Calculated properties

Compound, Space group, Theory, Remark, Formation energy [eV atom⁻¹]
Zr3TaW8, "P3m1, trigonal", r²SCAN, -, -0.07
TiSn2TaS8, "P2/m, monoclinic", SOGGA, doubtful: it includes the strain energy of another functional's geometry, -0.76
MgIn2CuAl3Ge2, "Amm2, orthorhombic", HSE06, -, 0.00
SrAuSbTe3, "P2_1/m, monoclinic", rSCAN, doubtful: it includes the strain energy of another functional's geometry, -0.66
Sb4AsTe7, "P-3m1, trigonal", rev-vdW-DF2, doubtful: it includes the strain energy of another functional's geometry, -0.07
Ge3Sn2Pb3, "Fmm2, orthorhombic", OFR2, doubtful: it includes the strain energy of another functional's geometry, 0.19
Zr3NiSi3, C2/m, vdW-DF-cx, doubtful: it includes the strain energy of another functional's geometry, -0.98
Rh4Cu, "I4/m, tetragonal", r²SCAN, -, 0.03